First-principles data

PdNi2Si2 (P4/mbm), neutral Pd-on-Ni antisite, 30-atom cell | MGGAC | density of states within about 0.4 eV of the Fermi level 0.165 states/eV per atom
monoclinic TaNbO₅ (P2₁/m, #11), (010)-oriented surface, 5.7 Å thick film | DFT (PBEsol) | electron affinity 3.92 eV
hexagonal CdZn₂S₂Se (P6₃mc, #186), (101̄0)-oriented surface, 10.3 Å thick film | vdW-DF3-opt2 | ionization potential 5.95 eV
tetragonal AgCuTeO (P4/nmm, #129), (100)-oriented surface, 3.8 Å thick film | MACE-MPA-0 (machine-learned potential) | surface energy 0.28 J/m²